Calculated properties

PET-OMat-S (machine-learned potential) gives tetragonal GeInSbS4 in I-4m2 a mean atomic volume of 23 A^3/atom.
DFT (PBE) gives monoclinic SnSi3O8 in C2 (at 5 GPa) a lattice parameter along the a axis of 6.785 Å, a b of 6.716 Å, a lattice constant c of 6.852 Å, a ρ of 3.520 g/cc, an average nearest-neighbor distance of 1.656 Å and a shortest O–neighbor distance in the first coordination shell of 1.620 Å.
DFT (PBE) gives Pt5Ni3Ge2Si6 in Pm (+2.25% uniaxial strain along [100]) a mean atomic volume of 15 A^3/atom.
r2SCAN meta-GGA predicts that hexagonal Hf3Co3Ge2Si in P-62m has an electronic density of states near the Fermi level (within about 0.2 eV) of 0.507 states/eV per atom, a spin polarization around the Fermi energy of 14.05 % and a largest atomic spin magnetic moment of 0.715 μ_B.
PBE+D3(BJ) predicts that rhombohedral PbSnP2 in R3m has a mean atomic volume of 30 A^3/atom.
GFN1-xTB (tight binding) gives hexagonal boron nitride (-3% biaxial strain in the (0001) plane) an E(ε) − E(0) of 61.30 meV/atom and an average in-plane stress (tensile positive) of -38.22 GPa.
MACE-MPA-0 (machine-learned potential) predicts that RuAs in P63/mmc has a total-energy difference E − E_Pnma of 131.8 meV/atom.
rev-vdW-DF2 gives monoclinic LaTa3O9 in C2/m (-1% uniaxial strain along [010]) a calculated electronic band gap of 2.3 eV. In experiments on unstrained LaTa3O9 (perovskite), the band gap is 3.87 eV.
PET-MAD-S 1.6 (machine-learned potential) predicts that trigonal Al2ScN3 in P3m1 has a mean atomic volume of 12 A^3/atom.
DFT (PBEsol) predicts that monoclinic Ni3Ag3In2 in Pm has an electronic density of states near the Fermi level (within about 0.2 eV) of 0.522 states/eV per atom.
r2SCAN meta-GGA predicts that cubic HfCd2 in Fd-3m has a calculated electronic band gap of 0.0 eV.
r2SCAN meta-GGA predicts that monoclinic YSc4InN6 in C2 has an orientationally averaged effective hole mass (harmonic average) of 0.477 m₀.
DFT (PBEsol) predicts that Ba2SnPbO6 in P4/mmm has a ρ of 7.731 g/cc, an average nearest-neighbor distance of 2.253 Å, a lattice parameter along the a axis of 4.212 Å, a lattice constant c of 8.433 Å and a mean Sn-site bond distance (CN = 6) of 2.083 Å.
PET-OMat-S (machine-learned potential) predicts that ScAlTe2H2 in Pmm2 (at 16 GPa) (remark: doubtful: it relaxed to a cell whose proportions differ from the given one's by over 8%) has a mean atomic volume of 14 A^3/atom.
PBEsol+D3 gives CdZnSSe in P3m1 (+0.75% biaxial strain in the (0001) plane) an orientationally averaged effective hole mass (harmonic average) of 0.288 m₀.
DFT (PBE) gives cubic Li2AuSn in F-43m a calculated electronic band gap of 0.0 eV.